| Formula | System | Theory | Remark | Result |
|---|---|---|---|---|
| Cu (111), bare | reaction HfCp(NMe2)3 → C11H22HfN3* + H* (by C-H scission; HfCp(NMe2)3 = (cyclopentadienyl)tris(dimethylamido)hafnium) at a full inhibitor layer of methanethiol (bound by MeSH → CH3S* + ½ H2; 6.1 per nm²), simulation cell cross-section 1.48 nm² | optB88-vdW//r²SCAN+rVV10 | not checked against measurements; the inhibitors move aside, over an unknown barrier | ΔE_TS (vs. separated reactants) 1.33 eV; activation energy from the adsorbed state 2.26 eV; change in transition-state energy due to the inhibitor (inhibited − uninhibited, most favorable site on each) 1.87 eV |
| W (110), bare | reaction Ru(tmm)(CO)3 → C7H5O3Ru* + H* (by C-H scission; Ru(tmm)(CO)3 = tricarbonyl(trimethylenemethane)ruthenium) at a full inhibitor layer of aniline (bound by aniline → C6H6N* + ½ H2; 2.0 per nm²), less one molecule per cell,, simulation cell cross-section 1.48 nm² | r²SCAN+rVV10 | not checked against measurements | ΔE_TS (vs. separated reactants) -5.77 eV; activation energy from the adsorbed state 0.38 eV; change in transition-state energy due to the inhibitor (inhibited − uninhibited, most favorable site on each) 0.01 eV; energy of the adsorbed products relative to the separated reactants -6.82 eV |
| a-HfO2 with a surface OH coverage of 6.7 per nm² | reaction O-H* + Hf(OtBu)4 → O-Hf(OtBu)3* + tBuOH (Hf(OtBu)4 = tetrakis(tert-butoxo)hafnium) at a full inhibitor layer of (dimethylamino)trimethylsilane (bound by SiMe3(NMe2) + H* → SiC3H9* + C2H7N; 2.5 per nm²), simulation cell cross-section 1.19 nm² | r²SCAN+rVV10 | not checked against measurements; a surface atom is drawn up, over an unknown barrier; one patch of a glass that a learned potential made; the top may be a constrained point on the way into the layer | ΔE_TS (vs. separated reactants) 0.43 eV; change in transition-state energy due to the inhibitor (inhibited − uninhibited, most favorable site on each) 2.50 eV |
| fluorinated silicate glass (SiOF) containing 7 at.% F (Si36F8O68 cell) | reaction Si-O + HF → Si-F + H-O of one molecule with one Si-O bond, site selected as typical, Si–O distance 1.62 Å, first shell of 4 O for the attacked Si and 2 Si for the leaving O, Si–O–Si = 150° | r²SCAN on r²SCAN+rVV10 geometries | barely checked against measurements; the glass is a bond-switching model; probably about 0.2 eV too low, to judge by coupled cluster on molecules | energy of the activated complex relative to the free gas and the bare glass 1.13 eV; activation energy E_a from the lowest-energy pre-reaction state at the bond 1.34 eV |
| a-SiO2 with a surface OH coverage of 4.1 per nm² | reaction O-H* + RuCp2 → O-Ru(C5H5)* + CpH (RuCp2 = bis(cyclopentadienyl)ruthenium) at a full inhibitor layer of trimethoxy(propyl)silane (bound by Si(nPr)(OMe)3 + H* → SiC5H13O2* + CH4O; 2.8 per nm²), less one molecule per cell,, simulation cell cross-section 1.45 nm² | optB88-vdW//r²SCAN+rVV10 | not checked against measurements; one patch of a glass that a learned potential made; the slab has a lower form | ΔE_TS (vs. separated reactants) 1.44 eV; activation energy from the adsorbed state 2.41 eV; change in transition-state energy due to the inhibitor (inhibited − uninhibited, most favorable site on each) 1.19 eV; energy of the adsorbed products relative to the separated reactants 0.55 eV; ΔE_r for non-interacting reactants going to non-interacting products 1.64 eV |
| amorphous MoO3 with 4.1 OH per nm² (a model of molybdenum's native oxide) | reaction Hf(NMe2)4 → Hf(NMe2)3* + NMe2* (Hf(NMe2)4 = tetrakis(dimethylamido)hafnium) at a full inhibitor layer of ethanol (bound by EtOH + OH* → C2H5O* + H2O; 3.4 per nm²), less one molecule per cell,, 1.46 nm² cell | r²SCAN+rVV10 | not checked against measurements; from a constrained structure, not a true saddle; one patch of a glass that a learned potential made | ΔE_TS (vs. separated reactants) -1.68 eV; change in transition-state energy due to the inhibitor (inhibited − uninhibited, most favorable site on each) -0.43 eV |
| Ru (0001), bare | reaction [C2H5O]* + HfCl4 → Cl* + [C2H5O]HfCl3* at a full inhibitor layer of ethanol (bound by EtOH → C2H5O* + ½ H2; 5.7 per nm²), less one molecule per cell,, simulation cell cross-section 1.57 nm² | r²SCAN+rVV10 | not checked against measurements; an unconfirmed saddle | ΔE_TS (vs. separated reactants) -3.08 eV |
| hydroxylated m-ZrO2(-111) surface (4.5 bridging OH/nm²) | reaction O-H* + Si(nPr)(OMe)3 → O-Si(nPr)(OMe)2* + MeOH (Si(nPr)(OMe)3 = trimethoxy(propyl)silane), simulation cell cross-section 1.33 nm² | optB88-vdW//r²SCAN+rVV10 | r2SCAN+rVV10 missed its lab check on barriers | ΔE_TS (vs. separated reactants) -1.62 eV |
| amorphous Si3N4 with 4.3 NH2 and 4.3 NH per nm² | reaction [C5H7O2]* + RuCp2 → C5H5* + [C5H7O2]Ru(C5H5) (RuCp2 = bis(cyclopentadienyl)ruthenium) at a full inhibitor layer of acetylacetone (enol) (bound by Hacac + NH2* → C5H7O2* + NH3; 3.4 per nm²), 1.16 nm² cell | HSE06-D3(BJ)//r²SCAN+rVV10 | not checked against measurements; from a constrained structure, not a true saddle; its edge-sharing tetrahedra may be unusually reactive; one patch of a glass that a learned potential made; the slab has a lower form | ΔE_TS (vs. separated reactants) 6.89 eV; activation energy from the adsorbed state 7.51 eV |
| H-containing amorphous SiOCN (11 at.% H, simulated as Si40O40N18C10H14) | reaction Si-N + HF → Si-F + H-N of one molecule with one Si-N bond, average of 2 typical bonds | r²SCAN+rVV10 | barely checked against measurements; the glass is a bond-switching model; probably about 0.2 eV too low, to judge by coupled cluster on molecules; the molecule may have easier ways to react; at some sites the attacked bond doesn't fully break | energy of the activated complex relative to the free gas and the bare glass 1.09 eV; activation energy E_a from the lowest-energy pre-reaction state at the bond 1.50 eV |
| clean Si(001) 2×1 | reaction AsH3(g) → AsH2* + H* (dissociative adsorption) at the two atoms of one dimer (bare Ge and bare Ge), periodic surface cell, 2.36 nm² | rev-vdW-DF2//r²SCAN+rVV10 | r2SCAN+rVV10 missed its lab check on barriers | relative energy of the transition state (zero = separated reactants) 0.01 eV; ΔE‡_rev 1.56 eV |
| bare C54-TiSi2(001) | reaction Ru(tmm)(CO)3 → Ru(CO)3* + tmm* (Ru(tmm)(CO)3 = tricarbonyl(trimethylenemethane)ruthenium) at a full inhibitor layer of aniline (bound by aniline → C6H6N* + H*; 4.5 per nm²), 1.57 nm² cell | optB88-vdW//r²SCAN+rVV10 | not checked against measurements; from a constrained structure, not a true saddle; the inhibitors move aside, over an unknown barrier; the slab has a lower form | ΔE_TS (vs. separated reactants) 3.42 eV; activation energy from the adsorbed state 3.94 eV; change in transition-state energy due to the inhibitor (inhibited − uninhibited, most favorable site on each) 5.85 eV |
| clean TiN(100) | reaction MoCl5 → MoCl4* + Cl* at a full inhibitor layer of benzotriazole (bound by benzotriazole → C6H4N3* + ½ H2; 5.0 per nm²), simulation cell cross-section 1.78 nm² | r²SCAN+rVV10 | not checked against measurements; from a constrained structure, not a true saddle | ΔE_TS (vs. separated reactants) 3.30 eV; change in transition-state energy due to the inhibitor (inhibited − uninhibited, most favorable site on each) 8.93 eV |
| amorphous Al2O3 with 7.2 OH per nm², carrying the product of O-H* + RuO4 → O-RuO3(OH)* | reaction RuO3(OH)* + H2 → (RuO3(OH)·H2)* (with its H-H bond parted), simulation cell cross-section 1.11 nm² | HSE06-D3(BJ)//r²SCAN+rVV10 | not checked against measurements; one patch of a glass that a learned potential made; the slab has a lower form | ΔE_TS (vs. separated reactants) 0.01 eV; energy of the adsorbed products relative to the separated reactants -4.53 eV |
| Cu2O(100) with a bridging OH density of 5.6 nm⁻², as a model of the native oxide on Cu | reaction O-H* + Hf(NMe2)4 → O-Hf(NMe2)3* + HNMe2 (Hf(NMe2)4 = tetrakis(dimethylamido)hafnium) at a full inhibitor layer of 3-hexyne (bound by hexyne + H* → C6H11*; 2.8 per nm²), less one molecule per cell,, simulation cell cross-section 1.43 nm² | r²SCAN+rVV10 | not checked against measurements | ΔE_TS (vs. separated reactants) -0.32 eV; activation energy from the adsorbed state 0.52 eV; energy of the adsorbed products relative to the separated reactants -1.34 eV; ΔE_r for non-interacting reactants going to non-interacting products -0.93 eV |
| hydrogenated amorphous silicon nitride (SiN:H) with 20% H (modelled as Si44N62H26) | reaction Si-N + H2 → Si-H + H-N of one molecule with one Si-N bond, mean over 3 typical bonds | PBE0-D3(BJ) on r²SCAN+rVV10 geometries | barely checked against measurements; the glass is a bond-switching model; probably about 0.2 eV too low, to judge by coupled cluster on molecules; at some sites the attacked bond doesn't fully break | energy of the activated complex relative to the free gas and the bare glass 2.36 eV; activation energy E_a from the lowest-energy pre-reaction state at the bond 2.25 eV |